Sc-doped polar orthorhombic Hf0.5Zr0.5O2 (Pca2₁) with Sc on 12.5% of cation sites and charge-compensating vacancies on 3.12% of O sites (fully relaxed Hf14Zr14Sc4O62 supercell, one special quasi-random structure) was studied in DFT-PBEsol (remark: not checked against measurements), where its direction-averaged optical permittivity equals 5.23.

A Zn atom (neighbours O at 1.96, 1.97, 2.02 and 2.09 Å; nearest metal Ga at 3.11 Å) in low-density amorphous InGaZnO4 (5.53 g/cm³) (defect-free, melt-quenched sample 7) was studied in HSE06 ΔSCF on r2SCAN geometries (remark: not checked against measurements; a learned potential made the glass), where its Zn 2p XPS binding energy shift vs. the mean over Zn atoms in the defect-free film equals 0.07 eV.

The C primary knock-on atom (PKA) in C [Fd-3m] (184-atom simulation box at 0 K, 4 bonded C neighbours, knock-on along [0.69 1 -0.38] at 54° to the direction towards one of them, C atom 4.3 Å forward along the recoil axis and 0.8 Å off it) was studied in r2SCAN molecular dynamics, where its max. KE of any other atom (E_PKA = 42.8 eV) equals 7.1 eV, its max. KE of any other atom (E_PKA = 46.9 eV) equals 8.6 eV and its max. KE of any other atom (E_PKA = 51.4 eV) equals 10.1 eV.

The point defect C_O in α-Al2O3 (charge +1, spin 1/2, about C1 symmetry, nucleus: Al with 5 O at 1.85 to 2.00 Å and 1 C at 2.06 Å, 2.06 Å from the atom with the most spin) was studied in PBEsol on HSE06 geometries (remark: this charge is never the stable one; the isotropic part lacks core polarization), where its isotropic ²⁷Al HFCC equals 47.7 MHz and its axial hyperfine coupling constant b of ²⁷Al with A∥ = a + 2b equals 7.06 MHz.

Within scalar-relativistic r2SCAN, a free pair of neutral rhodium and barium atoms (lowest electronic state found, relative to the separated-atom limit) (remark: not checked against measurements) is found to have an interaction energy at a separation of 1.4 Å of 36.11 eV, an interaction energy at a separation of 1.5 Å of 20.47 eV, an interaction energy at a separation of 1.6 Å of 10.54 eV, an interaction energy at a separation of 1.8 Å of 0.434 eV, an interaction energy at a separation of 2 Å of -3.043 eV and an interaction energy at a separation of 2.2 Å of -3.761 eV.

the removal of one bromine atom from an isolated TeO2Br2 molecule to leave TeO2Br was studied in PBE0-D3(BJ)//ωB97X-D3(BJ) (remark: not checked against measurements), where its 0 K bond dissociation energy equals 1.69 eV.

Within scalar-relativistic r2SCAN, a free pair of neutral selenium and antimony atoms (energetically lowest electronic state obtained) is found to have a HOMO eigenvalue at an interatomic distance of 0.7 Å of -2.66 eV, a HOMO eigenvalue at an interatomic distance of 0.8 Å of -2.47 eV, a HOMO eigenvalue at an interatomic distance of 0.9 Å of -2.45 eV, a HOMO eigenvalue at an interatomic distance of 1 Å of -2.53 eV, a HOMO eigenvalue at an interatomic distance of 1.1 Å of -2.65 eV and a HOMO eigenvalue at an interatomic distance of 1.2 Å of -2.77 eV.

an isolated pair of neutral He and V atoms (lowest electronic state found, spin-unrestricted) was studied in scalar-relativistic r2SCAN, where its N↑ − N↓ at 2.2 Å separation equals 5 and its N↑ − N↓ at 2.4 Å separation equals 5.

Cleavage fracture on (111) planes in TiSi2 [Fddd] (C54 crystal, b axis shortest and c longest, split between planes spaced 0.28 Å to give two silicon-terminated surfaces) was studied in r2SCAN+rVV10 on r2SCAN geometries (remark: not checked against measurements), where its relaxed cleavage energy (sum over both faces, 1×1 cell) equals 3.74 J m⁻².

Within HSE06//r2SCAN+rVV10, initially clean Si(111)-(2×2) adatom–rest-atom surface after adsorption of 7.8 H atoms per nm² (1.53 nm² surface cell) (remark: a rebuilt layer, which a real surface needn't reach; r2SCAN+rVV10 missed its lab check on level shifts) is found to have a shift of the vacuum level from the unmodified surface, relative to the potential deep in the slab of -0.22 eV.

Within rev-vdW-DF2, HF adsorbed on Ru(0001) precovered with 3.9 CO per nm² (1.02 nm² cell) is found to have a net QTAIM charge on the adsorbate of -0.02 e, a ΔWF on adsorption of -0.01 eV and a maximum harmonic vibrational wavenumber of the adsorbate of 2918 cm⁻¹.

gaseous BMe(NH2)⁻ (singlet, anion of: amido(methyl)boron) was studied in ωB97X-D3(BJ) (remark: more diffuse functions might bind the anion more), where its Hirshfeld charge of the boron atom equals -0.47 e, its charge on the methyl ligand from Hirshfeld population analysis equals -0.32 e and its net Hirshfeld charge on the amido (NH2) group equals -0.22 e.

Within ωB97M-V/SMD//B3LYP-D4 with 12 explicit outer waters, [WO4]²⁻(aq) + C3H4O4(aq) ⇌ [WO2(C3H2O4)(OH)2]²⁻(aq) (ligand, in any protonation state: malonate) (remark: not checked against measurements, and ωB97M-V/SMD's mean absolute error on binding constants is 1.8 log units) is found to have a base-10 logarithm of the equilibrium constant at 25 °C of 7.4 and a standard reaction Gibbs energy at 25 °C of -42.3 kJ/mol.

An O atom (neighbours In at 2.16 Å (which has 4 O), In at 2.17 Å (5 O), In at 2.23 Å (6 O), In at 2.23 Å (6 O); 3.74 Å from the defect) at an O vacancy (charge +1; the missing O was bonded to 4 In; nearest metals In at 2.0 Å, In at 2.3 Å, In at 2.4 Å, In at 2.6 Å and In at 3.7 Å) in amorphous In-Ga-Zn oxide (In:Ga:Zn = 5:1:3) was studied in LAK on r2SCAN geometries (remark: not checked against measurements; a learned potential made the glass; it may ionize in a larger cell; this form is never the stable one in HSE06), where its ¹⁷O a_iso equals -34.9 MHz, its smallest-magnitude principal value of the ¹⁷O hyperfine tensor equals -26.6 MHz, its intermediate-magnitude principal value of the ¹⁷O hyperfine tensor equals -26.8 MHz and its oxygen-17 principal hyperfine parameter A of largest magnitude equals -51.4 MHz.

Within r2SCAN+rVV10, thiophene adsorbed on W(110), with half a layer of O in threefold hollows (2×1) (coverage 0.88 per nm², intact) is found to have an E_def,surf of 0.14 eV, a distortion energy of the adsorbate, E_dist,ads of 0.02 eV, an adsorbate-surface interaction energy relative to the deformed fragments of -0.96 eV and a ΔEc,nl on adsorption (nonlocal dispersion term) of -0.47 eV.

SiH2Br2* on Si-terminated HfSi(210) (cell axes b < c < a) was studied in detailed balance with unit sticking on r2SCAN+rVV10//rev-vdW-DF2 (remark: the same calculation in rev-vdW-DF2 missed its lab check on binding energies; some starts fell apart, so it may be short-lived), where its log10 k_des (s⁻¹) at 200 °C equals -4.6, its log10 k_des (s⁻¹) at 300 °C equals -0.9 and its log10 k_des (s⁻¹) at 400 °C equals 1.7.